formula & system & theory & remark & energy of the crystal that it was cut from relative to the bulk wurtzite (P63mc) phase [meV per cation] \\
\hline
unsupported GaN(110) film (NaCl structure, Fm-3m, 7 cation layers) & pristine surface & PBEsol on r²SCAN+rVV10 geometries & not checked against measurements & 873.2 \\